Calculated properties

Within PET-OMat-S (machine-learned potential), Pd2ZrLaSb2 (P-3m1, #164) is found to have a formation energy of -0.94 eV/atom.
Within r2SCAN+rVV10, Au3Ca3PSb2 (P-62m, #189) (remark: doubtful: it includes the strain energy of another functional's geometry) is found to have a formation energy of -0.81 eV/atom.
KCsS (Pnma, #62) was studied in SevenNet-l3i5 (machine-learned potential), where its formation energy equals -1.06 eV/atom.
ZrHfN2O (I4mm, #107) was studied in DFT-HSE06, where its formation energy equals -2.28 eV/atom.